Within HSE06-D3(BJ), the band of the Si-O stretch of O bonded to Hf and Si (mixed with the Hf-O stretch of O bonded to Hf and Si; one mode per cell) at the reacting site after the step O-H* + HfI4 → O-HfI3* + HI on α-cristobalite SiO2(101) with 4.9 single silanols per nm² (1.6 nm² cell) (remark: such values missed their lab check in r2SCAN+rVV10; the product may have lower forms) is found to have a harmonic normal-mode frequency of 1031 cm^-1.